r²SCAN on HSE06 geometries gives an oxygen interstitial (Oᵢ) in 4H-silicon carbide (4H polytype, charge +1, spin 1/2, about Cs symmetry, nucleus: Si with 4 C at 1.81 to 1.87 Å, 1.81 Å from the atom with the most spin, mean of 2 alike) (remark: the isotropic part lacks core polarization) an isotropic HFCC of ²⁹Si of 35.4 MHz and a silicon-29 dipolar hyperfine coupling constant (A∥ − A_iso)/2 of 1.51 MHz. HSE06 hybrid DFT gives Pd on Si's site in diamond cubic Si (Fd-3m) (charge +1, spin 1/2, about C3v symmetry, nucleus: Si with 4 Si at 2.35 to 2.37 Å, 7.83 Å from the atom with the most spin, mean of 3 alike) (remark: the isotropic part lacks core polarization) an isotropic HFCC of ²⁹Si of -6.77 MHz and a silicon-29 dipolar hyperfine coupling constant (A∥ − A_iso)/2 of -1.64 MHz. r²SCAN on HSE06 geometries gives the nitrogen vacancy (V_N) in β-silicon nitride (charge -2, spin 1/2, on the N site with 3 Si at a mean 1.74 Å, about Cs symmetry, nucleus: Si with 3 N at 1.79 to 1.82 Å and 1 Si at 2.47 Å, 2.47 Å from the atom with the most spin, mean of 2 alike) (remark: the isotropic part lacks core polarization) an isotropic HFCC of ²⁹Si of -77.5 MHz and a silicon-29 dipolar hyperfine coupling constant (A∥ − A_iso)/2 of -16.5 MHz. r²SCAN on HSE06 geometries predicts that an oxygen self-interstitial paired with an oxygen self-interstitial (Oᵢ–Oᵢ) in alpha-quartz silicon dioxide (charge -1, spin 1/2, about C1 symmetry, nucleus: Si with 5 O at 1.63 to 1.97 Å, 2.72 Å from the atom with the most spin) (remark: the isotropic part lacks core polarization) has an isotropic HFCC of ²⁹Si of 7.43 MHz and a silicon-29 dipolar hyperfine coupling constant (A∥ − A_iso)/2 of -0.74 MHz.